DFT results

Ca3Pt4Si2 in C2/m, (010) surface, 4.2 Å film
functional: optB88-vdW
work function: 3.64 eV

Nb, (001) film, about 14 Å thick, with Ti for the outermost Nb
functional: rMS-RPBEl
remark: doubtful
work function: 3.79 eV

(11-20) trigonal Ir2Cu3Al3 surface in No. 156, film thickness 4.2 Å
functional: HSE
work function: 4.51 eV

(10-10) trigonal Ta4Nb5 surface in No. 164, film thickness 8.0 Å
functional: GGA-PBEsol
work function: 3.97 eV

dhcp FeH in P63/mmc, (11-20) surface, 6.5 Å film
functional: r2SCAN+rVV10
work function: 3.88 eV

(10-11) rhombohedral Ni2AuSn4 surface in No. 166, film thickness 3.6 Å
functional: GGA-PBEsol
work function: 4.26 eV

(10-11) rhombohedral MgAg3Ga3 surface in No. 166, film thickness 12.6 Å
functional: r2SCAN+SOC
work function: 4.38 eV

UPt3 in P63/mmc, (0001) surface, 9.9 Å film
functional: optB86b-vdW+SOC
remark: doubtful
work function: 4.55 eV

(1 0 0) tetragonal SrZn2Ge2 surface in No. 129, film thickness 4.3 Å
functional: LDA
work function: 3.95 eV

Pt5Ni4, (001) film, about 8 Å thick ({210} on the underlying cubic axes), with Au for the outermost Ni
functional: GGA-PBEsol
work function: 5.18 eV

MgZr3 in Pmmn, (100) surface, 10.3 Å film
functional: MS-B86bl
work function: 3.92 eV

(0 0 1) monoclinic Sc2NO surface in No. 15, film thickness 4.4 Å
functional: WC
work function: 0.98 eV

(11-20) trigonal PdNiIn3 surface in No. 164, film thickness 8.9 Å
functional: r2SCAN+rVV10
work function: 4.47 eV

(1 0 1) tetragonal SrRu2Ge2 surface in No. 139, film thickness 7.9 Å
functional: WC
work function: 4.28 eV

(1 1 0) tetragonal FeCoPdNi surface in No. 99, film thickness 5.4 Å
functional: HSE
work function: 4.47 eV

(1 0 0) monoclinic RuCu5 surface in No. 12, film thickness 3.8 Å
functional: r²SCAN
work function: 4.82 eV

(0 0 1) orthorhombic Pd4Au surface in No. 71, film thickness 20.8 Å
functional: GGA-PBEsol
work function: 5.04 eV

(11-20) hexagonal ZrNiGe surface in No. 186, film thickness 4.1 Å
functional: r²SCAN
work function: 4.40 eV

Ag2CuAl in P4mm, (110) surface, 8.5 Å film
functional: r²SCAN
work function: 4.42 eV

(1 1 0) cubic CoNiAs surface in No. 216, film thickness 5.7 Å
functional: WC
work function: 4.49 eV

Co5Si in P4/mmm, (101) surface, 9.9 Å film
functional: HSE
remark: doubtful: the cells may be in different spin or electronic states, so their differences needn't come from the stated change
work function: 4.24 eV

CaGa3Al in I4mm, (100) surface, 6.5 Å film
functional: r2SCAN+SOC
work function: 4.08 eV

(10-11) rhombohedral CoPt4 surface in No. 166, film thickness 4.7 Å
functional: r²SCAN
work function: 5.69 eV

Ti3Mo2Zn, (101) surface slab, roughly 9 Å in thickness, a {310} face of the cubic parent, outermost titanium substituted with vanadium
functional: HSE
work function: 3.59 eV